Calculated properties

V2NbMoO8 in Cmmm, +1.6% uniaxial strain along [001], other dimensions held / DFT (PBEsol) / magnetic moment per atom: 0.31 μB/atom
Ba₅CoCr₄O₁₄ in P3̄m1, trigonal / PBE+U / magnetic moment per atom: 0.38 μB/atom